DFT results

Task: estimate the DFT (PBEsol) result for TiNiGeSi (space group Pm).
Answer: cell parameter a 5.941 angstrom, unit cell dimension b 2.884 angstrom, unit-cell parameter c 6.503 angstrom, crystallographic density D_x 6.180 g/cm³, average nearest-neighbor distance 2.412 angstrom and lattice angle β of the conventional cell 91.43 deg

Task: estimate the DFT (PBE) result for ordered Ge0.5Si0.5O2 (space group P2_1).
Answer: cell parameter a 5.079 angstrom, unit cell dimension b 5.115 angstrom, unit-cell parameter c 7.145 angstrom, crystallographic density D_x 2.947 g/cm³, average nearest-neighbor distance 1.673 angstrom and lattice angle β of the conventional cell 90.27 deg